1. CoSi2 (space group Fm-3m), free-standing 1.01 nm diameter [110] nanowire, 24 atoms per repeat, as Co8Si16: r²SCAN N_broken/N_bulk for bonds no longer than 2.76 Å in the ideal cut 22 %, fraction of undercoordinated atoms in the ideal bulk-cut structure 71 %
2. La5Cu4P4O4Cl2 (space group I4/mmm), r2SCAN structure: r²SCAN with spin–orbit coupling + Boltzmann transport with a constant relaxation time (remark: the same calculation in r2SCAN missed its lab check on Hall coefficients for a constant mean free path; a component's sign depends on the scattering that is assumed; may not be converged; so anisotropic that a polycrystal's value can lie far from the mean; numerically unsure, as it hardly conducts in one direction) ordinary low-field Hall coefficient R_H for B ∥ a at 295 K (negative for electrons) 49.0 ×10⁻¹⁰ m³/C, ordinary Hall resistivity per unit field ρ_H/B at 295 K for weak B along c (negative for electron-like conduction) -3.11 ×10⁻¹⁰ m³/C, directional mean of the ordinary Hall coefficient for ω_cτ ≪ 1 at 295 K (R_H < 0 for electrons) 31.6 ×10⁻¹⁰ m³/C
3. Li adatom on free-standing monolayer 2H-WSe2: dielectric-dependent range-separated hybrid r²SCAN (remark: depends on the cell's size; a charge is only barely stable; such values missed their lab check) (0/-) charge transition level above the VBM 2.50 eV, (0/-) charge transition level below the CBM 0.07 eV, Fermi-level position of the 0/-1 charge-state transition, with the vacuum level as zero -3.26 eV
4. diamond cubic Si (space group Fd-3m), Rh on Si's site, net spin 0 μB at charge +1 and 1 μB at charge 0: DD-r²SCAN (remark: from an extrapolated curve; such barriers missed their lab check, and real ones can be far lower) height of the crossing point above the initial-state minimum in the configuration coordinate diagram, electron capture at q = +1 0.32 eV
5. substrate-free film of 6 cation planes cut parallel to (100) from a halite-type MgO crystal (Fm-3m), bare: r²SCAN+rVV10 (remark: not checked against measurements) longitudinal surface stress along the 2.96 Å edge of the surface cell (negative if compressive) 3.50 N/m, surface stress perpendicular to the 2.96 Å cell edge (tensile positive) 3.50 N/m, absolute value of the shear surface stress τ_xy with x parallel to the 2.96 Å lattice vector 0.00 N/m
6. MIM capacitor stack with an amorphous Al2O3 dielectric and TaN(001) electrodes, interface 2: PBEsol (remark: one small model of the interface; the same calculation in HSE06 failed its lab check) metal–dielectric conduction band offset (CBO) relative to E_F 0.30 eV
7. tetragonal HfO2:Sn (P42/nmc, Sn at 6.25% of cations), clamped to the polar phase's (001) plane at -2% biaxial strain, in its own lowest orientation, one quasi-random Hf30Sn2O64 cell: PBEsol (remark: the same calculation in r2SCAN+rVV10 missed its lab check; the tetragonal cell is distorted, and is tetragonal only on average) mean static dielectric constant at fixed strain 31.3, total (electronic + ionic) out-of-plane dielectric constant at fixed strain, with the fourfold axis normal to the film 18.0, lowest principal clamped static permittivity ε^S 18.0, middle eigenvalue of the static dielectric tensor at fixed strain 33.6, maximum principal value of the clamped static dielectric tensor (constant strain) 42.4
8. one Ru adatom on free-standing 1L 1H-MoS2 with one substitutional Re (Re_Mo): RPBE on r²SCAN+rVV10 geometries (remark: not checked against measurements) penetration barrier through the sheet from the landing site 3.42 eV
9. isolated neutral Mn–Lu atom pair, lowest electronic state found, head-on collision, by centre-of-mass energy: scalar-relativistic LDA (remark: not checked against measurements) r_min at 1 eV 1.654 Å, r_min at 3 eV 1.572 Å, r_min at 10 eV 1.420 Å, r_min at 30 eV 1.242 Å, r_min at 100 eV 1.024 Å, r_min at 300 eV 0.827 Å
10. TaAs (space group I4_1md, tetragonal), isolated [110] nanowire with a diameter of 0.6 nm, made, 8 atoms per repeat, as Ta4As4: PBEsol on rescaled r²SCAN geometries (remark: not checked against measurements; partly reconstructed from the ideal cut) formation energy per atom relative to the parent bulk crystal at 0 K 0.824 eV per atom, (E − E_bulk)/A at 0 K (A the nominal surface area) 1.16 J/m^2
11. a Si dangling bond (backed by two O and one Ge) with added F near the interface of SiO2 on Ge(001), 1.1 Å into the amorphous SiO2 from interface 2: HSE06 (remark: one site in one model; the site was built around H, so may be tight; a lower structure may be missing; not checked against measurements) passivation energy E_pass vs. molecular F2 (E_F = E_v + E_g/2 of Ge, exothermic if negative) -4.76 eV, energy change on passivation by HF, giving off 1/2 H2, with the Fermi level at the centre of the germanium band gap (negative if energy is released) -1.86 eV
12. α-Al2O3 (space group R-3c), As on O's site, charge -1: PBEsol minimum principal value of the onsite force-constant tensor Φ_ii of the arsenic atom 11.9 eV/Å², on-site IFC of As (intermediate axis) 32.0 eV/Å², on-site force constant of As along the stiffest direction 44.6 eV/Å²
13. gas-phase dissociative electron attachment e⁻ + CoCp(CO)(PH3) → Co(CO)(PH3)⁻ + Cp: r²SCAN-D4//ωB97X-D3(BJ) (remark: not checked against measurements; the double hybrid and the other functionals disagree; a ground state's spin is unsure; a structure keeps a stray imaginary mode) thermodynamic threshold (T = 0 K) 3.21 eV
14. rutile TiO2 with 1 Al for Ti and 1 Ta for Ti in 8 formula units, lowest arrangement found, (110) film clamped to the lattice of SnO2, space group Cm: r²SCAN+rVV10 (remark: not checked against measurements; functionals give different space groups; for one orientation of the dopants) E(strained) − E(stress-free) 309.0 meV per formula unit, mean in-plane stress σ_∥ (tension positive) 19.5 GPa, in-plane strain ε_a imposed through the basal lattice constant (tensile > 0) 3.64 %, in-plane strain imposed via lattice parameter c (positive = tensile) 8.25 %
15. a Si dangling bond (backed by two N and one O) near the interface of Si2N2O on Si(001), 3.4 Å into the amorphous Si2N2O from interface 2, total charge +1, reaction: Si-H + H on an anion → bare Si + H2: r²SCAN (remark: one path at one site in one model; the bonds that change differ from those named; the reactants have a lower arrangement; only H's modes are counted, with one too many at the saddle; not checked against measurements) zero-point energy of the transition state minus that of the reactant state, with hydrogen -0.116 eV, forward-barrier shift from zero-point motion with deuterium -0.082 eV, ZPE correction to the reverse activation energy (H) 0.011 eV, zero-point vibrational energy correction to the reverse activation barrier, deuterium isotope 0.008 eV, zero-point energy correction to the reaction energy, with hydrogen -0.127 eV, zero-point energy contribution to ΔE of reaction, with deuterium -0.090 eV
16. TiO2:Sn (rutile, 1 Sn_Ti in 8 f.u.), (101) film clamped to the lattice of IrO2, space group P-1, the ideal rutile cell's axes: LDA (remark: the same calculation in PBEsol on the r2SCAN+rVV10 structure missed its lab check; for one orientation of the dopants) ion-clamped dielectric constant in the a direction 7.11, optical dielectric constant along the b axis 6.86, high-frequency dielectric constant along c 8.09